Simulation summary

Formula & Symmetry & System & Method & Energy relative to the unstrained cell [meV/atom] & Mean in-plane stress, positive in tension [GPa] \\
\hline
CaMg2As2 & P-3m1 & +1.6% biaxial strain in the (0001) plane, other dimensions held & DFT (PBE) & 4.824 & 1.990 \\